## Nb10Si7 [P-31m], Nb(i)^{×}, 34-atom cell
DFT-r2SCAN results
max. displacement of host atoms: 0.248 angstrom

## Al2Ni2Zn(0001) surface [P-3m1], 4.9 Å film
PET-OMat-S (machine-learned potential) results
surface energy: 1.54 J m⁻²

## Ag2Zn3Ga2 [C2/m], (001) surface, 13.0 Å film
r2SCAN+SOC results
remark: doubtful: it includes the strain energy of another functional's geometry
surface energy: 0.65 J m⁻²

## SSb4Sc5(110) surface [I4/mmm], 11.4 Å film
HSE03 results
work function: 3.95 eV

## Mn3Ni2(110) surface [P4/mmm], 7.8 Å film
AM05 results
remark: doubtful: it includes the strain energy of another functional's geometry
surface energy: 2.18 J m⁻²

## Cl3Co [P-31m], two-dimensional crystal, 1 layer
DFT-HSE06 results
calculated energy band gap: 3.54 eV

## ZrSn4S2Se8 [P3m1], P substituting for Se (site 5 of 8), 1 in 24
HSE06+D3(BJ) results
remark: doubtful: it includes the strain energy of another functional's geometry
energy of substitution: 2.25 eV

## AgTeF6 [Fm-3m]
DFT-HSE06 results
near-Fermi-level density of states (DOS, window half-width ≈ 0.2 eV): 0.162 states/eV per atom

## Ni2SnZr(10-10) surface [P63/mmc], 7.3 Å film
HSEsol results
calculated energy band gap: 0.00 eV
experimental value: bulk Ni2SnZr (Heusler, Fm-3m): band gap = 0 eV (a metal, no gap)

## C6N2Ti7W [Pm], Mo(Ti) (site 1 of 7), 1 in 14
DFT-HSE06 results
energy of substitution: 2.28 eV

## Pt3Ti2(010) surface [Cmcm], 9.5 Å film
DFT-r2SCAN results
surface energy: 1.66 J m⁻²

## chalcopyrite BCuSe2, Ge(Cu), 1 in 10
r2SCAN+D3(BJ)-ATM results
cell spin magnetic moment: 1 μB
largest local spin magnetic moment μ_spin: 0.270 μB

## AgCa2Ga6Sn [P-4m2], Sn(Ca)^{×}, 30-atom cell, from the pure elements
DFT-r2SCAN results
ΔE_f: 2.90 eV

## Cs3MnO3 [P1], Rb(Cs) (5-fold site), 1 in 12
DFT-r2SCAN results
calculated largest E_g near the Fermi energy: 1.771 eV
calculated HOMO-LUMO gap: 1.771 eV

## AsCaGeRu2(100) surface [I4mm], 6.3 Å film
r2SCAN+rVV10 results
calculated energy band gap: 0.00 eV

## CeHg3 [P63/mmc]
MACE-MPA-0 (machine-learned potential) results
incompressibility: 44 GPa